Calculated properties

Q: What does r2SCAN (on a learned potential's structure, mesh ang: 32) give for a Σ17(530) GB in Cu with C occupying interstitial position 1?
A: The mean segregation energy ΔE_seg per point defect is -0.6 eV and the boundary energy γ is 0.69 J m⁻².

Task: estimate the DFT-r2SCAN result for the Ru (10-11) grain boundary with O segregated to interstitial sites 1 and 2.
Answer: mean segregation energy ΔE_seg per point defect -2.00 eV, boundary energy γ -4.30 J m⁻² and grain boundary excess volume 1.23 Å